[r2SCAN] Ni at a Σ = 13 (431)[-111] symmetric tilt GB in face-centred cubic Cu, substituting for Cu 1.3 Å from the boundary plane, one solute atom per 0.98 nm² (remark: this method missed its lab check): E_seg relative to a substitutional site in bulk Cu (negative if bound) = 0.06 eV